Calculated properties

Within r2SCAN ΔSCF on r2SCAN+rVV10 geometries, a C atom (bonded to 3 F and C; one of 2 alike) of intact adsorbed hexafluoroacetylacetone (enol) on amorphous Si$_{2}$N$_{2}$O surface bearing 1.7 NH$_{2}$, 3.4 OH and 3.4 NH nm⁻² (areal coverage of 0.85 per square nanometer) (remark: not checked against measurements; one small patch, and a learned potential made the glass; the surface is metastable, as it has a lower form; at best metastable, as a reacted form is lower) is found to have a ΔBE(C 1s) relative to the C bonded to 3 F and C in gaseous hfacH, average of 2 such atoms of -1.57 eV, an initial-state part of the C 1s shift (relative to C bonded to 3 F and C in gaseous Hhfac, a mean over 2 such atoms) of -0.65 eV and a final-state (screening) part of the C 1s shift (relative to C bonded to 3 F and C in gaseous Hhfac, a mean over 2 such atoms) of -0.92 eV.

Within ωB97M-V//ωB97X-D3(BJ), the gas-phase ligand exchange HfF4 + BBr3 → HfBrF3 + BBr2F (remark: not checked against measurements) is found to have an enthalpy of reaction at 298 K of -48.1 kJ/mol, a ΔG of reaction at 100 °C and 1 bar of -55.3 kJ/mol, a ΔG of reaction at 200 °C and 1 bar of -57.0 kJ/mol, a ΔG of reaction at 300 °C and 1 bar of -58.7 kJ/mol and a ΔG of reaction at 400 °C and 1 bar of -60.3 kJ/mol.

Within RPBE//r2SCAN+rVV10, the removal of one surface atom as ZrBr4(g) on rearranged form of bare monoclinic ZrO2(001), after replacing 5.6 O per nm² by 2 Br each (1.07 nm² cell) (remark: not checked against measurements; a rebuilt layer, which a real surface needn't reach; an upper bound) is found to have an E$_{rem}$, lowest value among the sites found, any ligands sourced from the surface of -0.54 eV.

Cu on Y's site in cubic Y2O3 (Ia-3) (on the Y site with 6 O neighbours at a mean 2.28 Å, net spin 1 μB at charge +1 and 2 μB at charge 0, in a metastable form at charge 0) was studied in HISS + one-dimensional multiphonon theory with HSE06 coupling (remark: the host also self-traps holes; from an extrapolated curve; such values missed their lab check badly, and real capture can be far faster), where its direct non-radiative multiphonon capture cross-section for holes at room temperature, defect initially in charge state 0 equals 1.2e-15 cm².

Within HSE06 + one-dimensional multiphonon theory, Ag on Al's site in wurtzite AlN (P63mc) (net spin 2 μB at charge 0 and 1 μB at charge -1) (remark: from an extrapolated curve; other routes probably dominate; such values missed their lab check badly, and real capture can be far faster) is found to have a direct non-radiative multiphonon capture cross-section for holes at room temperature, defect initially in charge state -1 of 1.2e-21 cm², a direct non-radiative multiphonon capture cross-section for holes at 150 K, defect initially in charge state -1 of 1.3e-21 cm², a direct non-radiative multiphonon capture cross-section for holes at 450 K, defect initially in charge state -1 of 1.9e-21 cm², a C$_{p}$ (300 K, direct multiphonon capture, defect charge q = -1 before capture) of 1.1e-14 cm³/s and an E$_{a}$(σ$_{p}$) near 300 K, q = -1 before capture of 0.02 eV.

the reaction Si2H6* → 2 SiH3* on Si-terminated PtSi(011) (axes b < a < c) precovered with 5.1 F per nm² (1.58 nm² cell) was studied in harmonic transition-state theory on r2SCAN+rVV10//rev-vdW-DF2 (remark: the same calculation in rev-vdW-DF2 missed its lab check on clean surfaces' barriers; only an estimate, as no saddle converged), where its log10 of the reverse rate coefficient in s⁻¹ per surface site at 300 °C, for unit coverages of the reacting species equals -8.5 and its log10 of the reactive sticking coefficient at 300 °C, neglecting site blocking by the layer equals -17.5.

Within r2SCAN, In-Y co-doped h-BN-like AlN (12.5% In, 12.5% Y of cation sites), constrained to be planar (fully relaxed, single Al$_{36}$In$_{6}$Y$_{6}$N$_{48}$ SQS) (remark: not checked against measurements) is found to have a unit-cell parameter a of 3.433 Å and a lattice constant c of 4.421 Å.

Within HSE06 ΔSCF on r2SCAN+rVV10 geometries, a surface O atom (bonded to 3 Hf, and to Mo of the adsorbate; 1.2 Å below the adsorbate-free surface's top heavy atom) beside intact adsorbed Mo(NtBu)2(NMe2)2 on hydroxylated monoclinic HfO2(-111), with 2.3 terminal OH and 2.3 bridging OH per nm² (coverage 0.57 per nm²) (remark: its lab check passed, but had no case like this) is found to have an O 1s BE (vs. E$_{vac}$ of the adsorbate-free surface, one-point calibration to experiment) of 534.70 eV and an O 1s CLS relative to the substrate component of -0.50 eV.

the reaction MoO2Cl2(g) + 5/2 SiH4(g) → MoSi2(s) + 1/2 SiCl4(g) + 3 H2(g) + 2 H2O(g) was studied in r2SCAN+rVV10//rev-vdW-DF2 (remark: this method missed its lab check, putting depositions too far uphill), where its electronic energy of reaction equals -3.18 eV, its Δ$_{r}$G at 200 °C, p$_{i}$ = 1 bar for every gas equals -3.82 eV, its Δ$_{r}$G at 300 °C, p$_{i}$ = 1 bar for every gas equals -4.00 eV and its Δ$_{r}$G at 400 °C, p$_{i}$ = 1 bar for every gas equals -4.18 eV.

A surface W atom (bonded to H and 10 W, and to C of the adsorbate; level with the adsorbate-free surface's top heavy atom) beside intact adsorbed Pt(MeCp)Me3 on bare W(110) (coverage 0.88 per nm²) was studied in r2SCAN on r2SCAN+rVV10 geometries (remark: partly dissociated, with a bond stretched by over 18%; at best metastable, as a reacted form is lower), where its ground-state Bader charge of W equals 0.15 e and its Bader charge on W in the core-hole state, including the charge of the hole equals -0.44 e.

Within r2SCAN-D4//ωB97X-D3(BJ), the gas-phase oxidative addition IrCp + HI → IrHCpI (remark: the same calculation in ωB97M-V missed its lab check on transition metals' reaction enthalpies; strong spin-orbit coupling is left out) is found to have an enthalpy of reaction at 298 K of -384.2 kJ/mol.

Within RPBE//rev-vdW-DF2, the loss of one H atom from adsorbed HCOOH to the Mo(110) surface, leaving HCOO* and H*, at a CO precoverage of 10.7 per nm² (simulation cell of 1.12 nm² in the surface plane) (remark: any barrier to entering the layer is left out) is found to have a transition-state level on the energy profile, with the gas-phase reactant as zero of 1.68 eV.

Within transition-state theory on RPBE//r2SCAN+rVV10, the etch step (*Ge)3GeBr + H2O(g) → (*Ge)2GeBr(OH) + *GeH (H2O breaking the Ge-Ge back bond) on mono-H-terminated Ge(111), one H per top-layer Ge (lateral cell area of 1.25 nm²) (remark: r2SCAN+rVV10 missed its lab check on barriers) is found to have a log10(rate/s⁻¹) per free site, from the gas at 1 Torr and 25 °C of -38.8, a log10(rate/s⁻¹) per free site, from the gas at 1 Torr and 250 °C of -21.2 and a log10(rate/s⁻¹) per free site, from the gas at 1 Torr and 600 °C of -11.6.

The reaction Ti* + Hdmae(g) → Ti(dmae)* + H* (on O) (dmae = 2-dimethylaminoethoxide) at a top Ti atom (originally bonded to 5 O) on anatase TiO$_{2}$(101) without adsorbates (lateral cell area of 1.55 nm²) was studied in RPBE//r2SCAN+rVV10 (remark: not checked against measurements), where its reaction energy of the ligand's uptake equals -0.22 eV.

An O atom (bonded to 1 Ga and 2 Zn; 3.36 Å from the defect) at an O vacancy holding one H (charge -1; as H on metal; the missing O was bonded to 2 Ga and 1 Zn; nearest metals Zn at 1.8 Å, Ga at 1.9 Å, Ga at 2.1 Å, Zn at 2.7 Å and Ga at 3.4 Å) in amorphous Ga-Zn-O with Ga:Zn = 1:2 was studied in LAK on r2SCAN geometries (remark: such values missed their lab check; a learned potential made the glass; metals trap two of the electrons, and in HSE06 such forms are almost never as stable as charge +1), where its ¹⁷O NMR quadrupolar coupling parameter C_Q equals 4.94 MHz.

the reaction Ru(Me-amd)2(CO)2* → Ru(Me-amd)(CO)2* + Me-amd* on Ru(10-15) precovered with 11.8 H per nm² (1.69 nm² cell, Me-amd: N,N'-dimethylacetamidinate) was studied in optB88-vdW//rev-vdW-DF2 (remark: the same calculation in rev-vdW-DF2 missed its lab check on clean surfaces' barriers; the barrier may be far too high, as the path may not begin at the reactant's lowest pose; the saddle has no imaginary mode on a rigid slab; it binds differently on the clean surface), where its transition-state energy relative to that on the clean surface, both referenced to the gas phase equals 2.09 eV.

gaseous Mo(C2H4)(CO) (name: carbonyl(ethylene)molybdenum) was studied in binary-encounter-Bethe (BEB) theory on G0W0 levels//ωB97X-D3(BJ) (remark: not checked against measurements; a ground state's spin is unsure), where its 8 eV total electron ionisation (EI) cross-section equals 0.339 Å², its 10 eV total electron ionisation (EI) cross-section equals 1.64 Å², its 12 eV total electron ionisation (EI) cross-section equals 3.06 Å², its 15 eV total electron ionisation (EI) cross-section equals 5.07 Å², its 20 eV total electron ionisation (EI) cross-section equals 8.41 Å² and its 30 eV total electron ionisation (EI) cross-section equals 12.9 Å².

A C atom (in C5HF6O2; bonded to 3 F and C; one of 2 alike) of reacted hexafluoroacetylacetone (enol) (split into C5HF6O2 (on N and Si) and H (on N)) on bare β-Si3N4(0001) (coverage 0.67 per nm²) was studied in r2SCAN ΔSCF on r2SCAN+rVV10 geometries (remark: its lab check passed, but had no case like this; the surface is metastable, as it has a lower form; other products may be lower), where its C 1s BE (vs. E$_{vac}$ of the adsorbate-free surface, one-point calibration to experiment) equals 297.15 eV.

Within rev-vdW-DF2//r2SCAN+rVV10, the etch step (*O)SiCl3 + Cl2(g) → *OCl + SiCl4(g) (Cl2 breaking the last Si-O back bond; once the site has reacted with 2 HCl) on hydroxylated α-cristobalite SiO$_{2}$(101) (4.9 OH/nm², single silanols) (periodic slab with a lateral area of 1.63 nm²) (remark: r2SCAN+rVV10 missed its lab check on barriers; a lower path may exist) is found to have an activation energy from the adsorbed state of 2.48 eV, a transition-state energy relative to the separated reactants of 2.20 eV, a ΔE‡_rev (adsorbed products → TS) of 1.18 eV and a maximum energy increase from any state to any later state along the reaction path, counting desorption of 2.48 eV.

Interstitial Cl at the Frank partial of vacancy type in Si (Fd-3m) (Burgers vector 1/3⟨111⟩, line along ⟨110⟩, fault plane (111), core structure: 5/7 ring, with every atom fourfold, one defect per 15.4 Å of line) was studied in r2SCAN, where its nearest-neighbor distance of Cl in bulk, q = +1 equals 2.14 Å and its Lowdin charge of Cl, bulk defect in charge state +1 equals 0.00 e.

an added fluorine atom in amorphous Cu$_{50}$Ta$_{50}$ (average over structural realizations, fractional occupancy 0.5 at the lowest-energy site, at equilibrium in an ideal F$_{2}$ atmosphere) was studied in RPBE on rescaled r2SCAN geometries (remark: not checked against measurements; a learned potential made the glass), where its log10 gas pressure (bar, 25 °C) equals -56.9, its log10 gas pressure (bar, 100 °C) equals -43.8 and its log10 gas pressure (bar, 400 °C) equals -20.5.

The reaction H* + H* → H2(g) (recombinative desorption) at facing atoms of two dimer rows (Ge-H and Sn-H) on otherwise unpassivated Ge(001)-(2×1) (2.56 nm² slab cell) was studied in transition-state theory on HSE06-D3(BJ)//r2SCAN+rVV10 (remark: r2SCAN+rVV10 missed its lab check on barriers), where its log10(k/s⁻¹) at 300 °C equals 0.2, its log10(k/s⁻¹) at 400 °C equals 2.2 and its log10(k/s⁻¹) at 500 °C equals 3.6.

Within HSE06 ΔSCF, an N atom (bonded to 1 Si at 1.88 Å and 3 Ga at 1.91 to 1.97 Å; bonded to the added Si; 1.5 Å into the GaN from the interface at the Ga face (0001) of GaN) at a Ga dangling bond (backed by three N) with Si in place of the Ga (charge 0; 0.6 Å into the GaN from the interface at the Ga face (0001) of GaN) in a stack of GaN/SiO$_{2}$ heterostructure formed on the polar surfaces of GaN (remark: atoms' shifts narrowly missed their lab check; one small model of the interface) is found to have an E$_{B}$(N 1s, with defect) − E$_{B}$(N 1s, same atom without defect) of 0.10 eV.

Within rev-vdW-DF2, the reaction acac* + HCOOH* → Hacac* + HCOO* on Ir(100) (Hacac: acetylacetone (enol), acac: acetylacetonate) (remark: this method missed its lab check; the barrier may be too low, as DFT didn't follow the whole path; a lower minimum lies just before the saddle) is found to have a transition-state energy relative to the separately adsorbed reactants of 0.05 eV.